Computed values

| Formula | Symmetry | System | Functional | Remark | Result |
|---|---|---|---|---|---|
| orthorhombic Mg2NiAlO5 (magnesium nickel aluminum oxide) | Ima2 | - | DFT-r2SCAN | - | net magnetic moment μ 0.11 μB/atom |
| 1T-titanium diselenide | P-3m1 | - | DFT (LDA) | doubtful: it includes the strain energy of another functional's geometry | formation enthalpy -1.16 eV atom⁻¹ |
| rhombohedral CdInAlO4 (cadmium indium aluminum oxide) | R3m | +0.8% biaxial strain in the (11-20) plane | DFT-PBEsol | doubtful | reciprocal of the direction-averaged inverse hole effective mass 2.530 m₀ |
| orthorhombic Al4P3As | Amm2 | - | DFT-PBE | - | reciprocal of the direction-averaged inverse hole effective mass 0.307 m₀ |
| tetragonal ScSi2TaO8 | I-4 | - | MACE-MPA-0 (machine-learned potential) | - | volume 9.7 Å3/atom |
| orthorhombic AgFeF4 (silver iron fluoride) | Cmmm | - | DFT-PBEsol | doubtful | average electron effective mass 5.35 m₀ |
| tetragonal Ba3Ge2 (barium germanide) | P4_32_12 | on the lattice of Ba3Sn2 | DFT-PBEsol | - | mean nearest-neighbour (NN) spacing 3.165 angstrom; average distance from the Ge site to its first coordination shell 2.654 angstrom |
| tetragonal niobium phosphide | I4_1md | +1% biaxial strain in the (001) plane | DFT-PBE | - | volume 16.1 Å3/atom |
| trigonal Fe-Co compound Fe5Co | P-3m1 | - | DFT-PBE | - | net magnetic moment μ 1.54 μB/atom |
| monoclinic VRu2NiSi4 (vanadium ruthenium nickel silicide) | Pm | - | DFT-PBEsol | - | volume 13.0 Å3/atom |
| NbGe | Fm-3m | - | DFT-PBEsol | - | B0 156 GPa |
| orthorhombic HfTiN (hafnium titanium nitride) | Pmn2_1 | - | DFT-PBE | - | formation enthalpy -1.25 eV atom⁻¹ |
| YSc2InN4 | P4mm | - | GW (G0W0@PBE) | - | computed bandgap energy 1.14 eV |
| tetragonal TaNbC2 (tantalum niobium carbide) | P4/mmm | - | rVV10 | - | near-Fermi-level density of states (DOS, window half-width ≈ 0.4 eV) 0.344 states/eV per atom |
| InGa4P5 | R3m | - | GFN1-xTB (tight binding) | - | shear modulus (VRH average) 36.85 GPa; Hill Young's modulus EH 94.19 GPa; c11 123.2 GPa; c12 45.33 GPa; c13 39.63 GPa; c33 141.5 GPa |
| TiSnO4 | Pnc2 | -1.6% uniaxial strain along [010] | DFT-PBE | without LO-TO splitting | highest Γ-point phonon frequency 758 cm⁻¹ |
| GaIn3Se3S | - | free-standing 2D crystal | DFT-HSE06 | - | computed lowest direct band-gap energy E_dir 2.378 eV |
| trigonal Sn3Si (tin silicide) | P3m1 | -2% biaxial strain in the (0001) plane | PBE+D3 | - | volume 30.9 Å3/atom |
| monoclinic Si2GeP4 | P2_1/m | +1.5% uniaxial strain along [001] | PBE+D3 | - | computed bandgap energy 0.00 eV |
| rhombohedral tricalcium tungstate | R-3 | -2% biaxial strain in the (0001) plane | DFT-r2SCAN | - | out-of-plane strain ε⊥ for the (0001) orientation 2.137 % |
| CrMoCN | Cm | - | MACE-MPA-0 (machine-learned potential) | - | shear modulus (VRH average) 90.23 GPa; Hill Young's modulus EH 239.7 GPa; maximum zone-centre vibrational frequency of the computational cell 501.4 cm⁻¹; ν_VRH 0.328; isotropic aggregate VP 6.770 km s⁻¹; speed of sound (shear waves, polycrystal) 3.424 km s⁻¹ |
| tetragonal Cu-Co-Ni compound CuCoNi | I4mm | - | DFT-PBEsol | - | near-Fermi-level density of states (DOS, window half-width ≈ 0.2 eV) 0.888 states/eV per atom; average Fermi velocity 3.194 10⁵ m/s; spin polarisation of the electronic states near the Fermi level -64.23 %; largest atomic spin magnetic moment 1.628 μB; direction-averaged ωp 6.108 eV; ωp (basal plane) 6.234 eV |
| rhombohedral Cd2PI | R3m | +2% uniaxial strain along [1-100] | PET-OMat-S (machine-learned potential) | - | ΔE vs. the undeformed cell 1.752 meV atom⁻¹; uniaxial stress σ (positive in tension) 0.838 GPa |
| orthorhombic In3N2As | Imm2 | - | PBE+D4 | - | computed bandgap energy 0.00 eV |